Simulation summary

Calculations on OSeZr (P4/nmm) (lattice fixed to that of ZrOS) with SOGGA11-X yield a calculated band gap of 2.66 eV.
Calculations on HfZrInGa (P4mm) with SevenNet-l3i5 (machine-learned potential) (remark: doubtful: it relaxed to a cell whose proportions differ from the given one's by over 8%) yield a bulk modulus of 94 GPa.
Calculations on BCaLiO3 (P-1) with HSE06+BSE yield a binding energy of the lowest direct exciton of 0.954 eV and a refractive index at 589 nm with excitons of 1.745.
With OFR2, we obtain for WC-type SeZr a volume of 19.7 Å³ per atom.
With GGA-PBEsol, we obtain for Ir5Si (Cmmm) (lattice fixed to that of Co5Si) (remark: without LO-TO splitting) a highest zone-center phonon of 494 cm⁻¹.
Calculations on Ag10InSn (C2/m) with MS2 (remark: doubtful: it includes the strain energy of another functional's geometry) yield a formation energy of -0.04 eV per atom.
Calculations on Mo4Nb3W (P4/mmm) with MACE-MPA-0 (machine-learned potential) (remark: without LO-TO splitting) yield a highest zone-center phonon of 257 cm⁻¹.
Calculations on Pb6S5Se (C2/m) with r2SCAN meta-GGA yield a lowest optical phonon at the zone centre (negative if imaginary) of 24.69 cm⁻¹.
With AM05, we obtain for ordered AgBr0.2I0.8 (I4/mmm) (biaxial ε∥ = +1%, (110) plane) a calculated smallest direct gap of 2.131 eV.
With rVV10, we obtain for AgBMg2O4 (I-42m) an electron effective mass of 0.36 electron masses.
With r2SCAN meta-GGA, we obtain for AsBaPt2 (I-42d) (external pressure of 1 GPa) a lattice constant a of 5.198 Å, a lattice constant c of 16.15 Å, a density of 9.168 g/cm³, a mean distance to the nearest neighbour of 2.668 Å, a shortest distance from As to its first shell of neighbours of 2.403 Å and a longest distance from As to its first shell of neighbours of 2.403 Å.
With GGA-PBEsol, we obtain for 15R-SZn (-4.5% strain applied along the [1-100] axis) a calculated smallest direct gap of 1.997 eV. As measured, unstrained SZn (zincblende, F-43m) has a band gap of 3.54 eV (300 K, direct).
With revTPSS, we obtain for AgMg4Rb3Sb4 (I4mm) (remark: doubtful: it includes the strain energy of another functional's geometry) an energy of mixing from RbMgSb and AgMgSb in the P4/nmm structure of 37.29 meV/atom.
Calculations on FePt4 (I4/m) with HSE06 hybrid DFT yield a magnetic moment of 1.05 μB per atom.
Calculations on Cu2InNi (P4/mmm) (lattice fixed to that of NiCu2Al) with r2SCAN meta-GGA yield a density of states within about 0.2 eV of the Fermi level of 0.404 states/eV per atom, a mean Fermi velocity of 6.826 10⁵ m/s, a largest spin moment on one atom of 0.000 μB, a Drude plasma energy (mean over directions) of 7.334 eV, a Drude plasma energy (in the basal plane) of 7.739 eV and a Drude plasma energy (along c) of 6.447 eV.
With PET-OMAD-S (machine-learned potential), we obtain for GaAl3N4 (Amm2) (-1.5% biaxial strain in the (001) plane) a mean lattice thermal conductivity at 300 K of 128.9 W/(m K) and a mean lattice thermal conductivity at 300 K with a single isotope of each element of 135.1 W/(m K).